compound & symmetry & system & functional & remark & formation energy [eV atom⁻¹] \\
\hline
Zr7TiSi8 & Cm & - & r2SCAN meta-GGA & - & -0.95 \\
Pb2ZrSnO6 & Pm & - & SevenNet-l3i5 (machine-learned potential) & - & -1.91 \\
Cd3PbS4 & Pm-3m & - & MS1 & - & -0.44 \\
Sc3Cu4 & I4/mmm & - & r2SCAN meta-GGA & - & -0.20 \\
trigonal CsKTeSe & P3m1 & - & HSE06 hybrid DFT & - & -1.02 \\
tetragonal Sc$_5$RhAu$_4$ & P4/mmm & - & r2SCAN meta-GGA & - & -0.91 \\
WCuAl & Imma & - & r2SCAN meta-GGA & - & -0.12 \\
cubic NbAlF$_3$ & Pm$\bar{3}$m & - & vdW-DF3-opt1 & - & -1.61 \\
tetragonal Y$_2$MnNi$_4$As$_3$ & P$\bar{4}$m2 & - & DFT-LDA & doubtful: it includes the strain energy of another functional's geometry & -0.75 \\
orthorhombic MnFe$_2$Pd$_2$Ni$_7$ & Pmm2 & - & vdW-DF & doubtful: it includes the strain energy of another functional's geometry & -0.04 \\
hexagonal MnGa$_2$Al$_6$ & P$\bar{6}$2m & P-62m order with 67% unlike pairs & DFT (PBEsol) & not the ground state; doubtful & 0.00 \\
monoclinic CsRb$_3$Cu$_2$Sn$_2$ & Pm & - & DFT (PBEsol) & - & 0.02 \\
orthorhombic Rh$_5$CuAl$_6$ & Cmmm & - & SevenNet-l3i5 (machine-learned potential) & - & -0.98 \\
YVNi4 & F-43m & - & DFT (PBEsol) & not the ground state & -0.16 \\
tetragonal TaPt$_2$Ni & I4/mmm & - & MACE-MPA-0 (machine-learned potential) & - & -0.65 \\
HfPtIn & P-62m & - & MACE-MPA-0 (machine-learned potential) & - & -0.73 \\